When hexagonal Cu3Ta7O19 [P6_3/m] is calculated with r2SCAN, the density is 8.61 g/cm³, the energy above competing phases is 20 meV/atom and the cohesive energy is 6.86 eV/atom.
We ran r2SCAN on rhombohedral Ti5C4O [R-3m] and found that its density is 4.99 g/cm³, its energy above competing phases is 38 meV/atom, its cohesive energy is 7.04 eV/atom and its states at Fermi level is 0.42 per eV per atom.
When orthorhombic CdSnSbP [I2_12_12_1] is calculated with r2SCAN+rVV10, the density is 5.40 g/cm³, the energy above competing phases is 45 meV/atom and the cohesive energy is 2.83 eV/atom.
We ran r2SCAN on orthorhombic Ac2Cu3 [Cmcm] and found that its density is 8.60 g/cm³, its energy above competing phases is 7 meV/atom, its cohesive energy is 3.90 eV/atom and its states at Fermi level is 0.60 per eV per atom.
When monoclinic Li3ScI6 [C2] is calculated with r2SCAN+rVV10, the density is 4.38 g/cm³, the energy above competing phases is 6 meV/atom and the cohesive energy is 3.17 eV/atom.
When triclinic Al23B50 [P-1] is calculated with r2SCAN, the density is 3.09 g/cm³, the energy above competing phases is -21 meV/atom, the cohesive energy is 5.44 eV/atom and the states at Fermi level is 0.09 per eV per atom.
When PbTi2SnO6 [Amm2] is calculated with r2SCAN, the density is 6.40 g/cm³ and the cohesive energy is 5.76 eV/atom.
We ran r2SCAN+rVV10 on ErTl7 [Fm-3m] and found that its density is 12.21 g/cm³, its energy above competing phases is 30 meV/atom and its states at Fermi level is 0.44 per eV per atom.
We ran r2SCAN on CsCdInTe3 [Cmcm] and found that its density is 5.47 g/cm³, its energy above competing phases is 109 meV/atom and its cohesive energy is 2.54 eV/atom. Experiment gives CsCdInTe3 (monoclinic, C2/c) a density of 5.195 g/cm³.
We ran r2SCAN on B19 TiPt [Pmma] and found that its density is 13.04 g/cm³, its energy above competing phases is 7 meV/atom and its states at Fermi level is 0.75 per eV per atom.
When AuRhTe4 [C2/m] is calculated with r2SCAN+rVV10, the density is 8.84 g/cm³, the energy above competing phases is 24 meV/atom, the cohesive energy is 3.55 eV/atom and the states at Fermi level is 0.33 per eV per atom.
When tetragonal AgCuCdSiSe4 [I-4] is calculated with r2SCAN, the density is 5.45 g/cm³, the energy above competing phases is 11 meV/atom and the cohesive energy is 3.28 eV/atom.
When K2CO3 [P21/c] is calculated with r2SCAN+rVV10, the density is 2.55 g/cm³, the energy above competing phases is -261 meV/atom and the cohesive energy is 4.97 eV/atom. Measurements on K2CO3 (P21/c) find a density of 2.43 g/cm³ (monoclinic, given as specific gravity).
We ran optB86b-vdW on Na2HgTe2 [Ibam] and found that its density is 5.40 g/cm³ and its energy above competing phases is 10 meV/atom.
When pyrochlore gadolinium hafnate is calculated with r2SCAN+rVV10, the density is 8.98 g/cm³, the energy above competing phases is -1 meV/atom and the cohesive energy is 7.67 eV/atom.
We ran r2SCANh on monoclinic AgSbTe [C2/m] and found that its density is 6.62 g/cm³ and its energy above competing phases is 41 meV/atom.
We ran r2SCAN on orthorhombic PrRu2B [Pnma] and found that its density is 9.25 g/cm³, its energy above competing phases is 76 meV/atom and its states at Fermi level is 0.40 per eV per atom.
We ran r2SCAN on Nd3HoZr4O14 [R-3m] and found that its density is 6.53 g/cm³ and its energy above competing phases is 19 meV/atom.
When tetragonal NaInTe2 [I4/mcm] is calculated with r2SCAN+rVV10, the density is 5.29 g/cm³, the energy above competing phases is -20 meV/atom and the cohesive energy is 2.93 eV/atom.
When Ni6Zn5Ga [P2/m] is calculated with r2SCAN, the density is 8.92 g/cm³, the energy above competing phases is -3 meV/atom, the cohesive energy is 3.46 eV/atom and the states at Fermi level is 0.29 per eV per atom.
When monoclinic ScMg11Cd [C2/m] is calculated with r2SCAN, the density is 2.39 g/cm³, the energy above competing phases is 61 meV/atom, the cohesive energy is 1.83 eV/atom and the states at Fermi level is 0.39 per eV per atom.
We ran r2SCAN+rVV10 on orthorhombic Cs2HfSe3 [Cmcm] and found that its density is 5.18 g/cm³, its energy above competing phases is -70 meV/atom and its cohesive energy is 4.35 eV/atom.
We ran optB86b-vdW on CsDyS2 [R-3m] and found that its density is 5.26 g/cm³ and its energy above competing phases is -144 meV/atom.
When NbMn2Pd9 [P4/mmm] is calculated with r2SCAN, the density is 10.67 g/cm³, the energy above competing phases is 37 meV/atom, the cohesive energy is 4.53 eV/atom and the states at Fermi level is 0.45 per eV per atom.